Simulation summary

compound, space group, case, theory, remark, result
AgPbCl3, "Pm, monoclinic", -, HISS, -, calculated electronic band gap 4.42 eV
Pb3SnSe2S2, "C2/m, monoclinic", -, BEEF-vdW, doubtful, directional harmonic mean hole mass ⟨1/mh*⟩⁻¹ 0.140 m_0
MgAg2Se4, "I41/a, tetragonal", -, PBEsol, -, compression modulus 55 GPa
IrPtNiSi3, "R3m, rhombohedral", on the lattice of CoPtNiSi3, r2SCAN, without LO-TO splitting, highest-frequency Γ mode without LO–TO splitting 449 cm⁻¹
Au5Pt3, P4/mmm, -, MACE-MPA-0 (machine-learned potential), -, "elastic stiffness constant C44 44.00 GPa; Poisson's ratio (Voigt–Reuss–Hill average) 0.403; speed of sound (longitudinal, polycrystalline) 3.323 km/s; vt (polycrystal) 1.340 km/s; elastic Debye temperature θD 175.5 K"
CaCrOTe, Pmn21, -, r2SCAN, -, D(E) averaged from about 0.4 eV below to about 0.4 eV above EF 0.288 states/eV per atom; near-EF spin polarization -15.88 %; maximum spin magnetic moment on a single atom 3.063 μ_B
CsNaPH, "P3m1, trigonal", at 2 GPa, PBEsol+D4, -, static dielectric constant κ 9.5
MgWS4, "P2/c, monoclinic", -, LDA, without LO-TO splitting, highest-frequency Γ mode without LO–TO splitting 459 cm⁻¹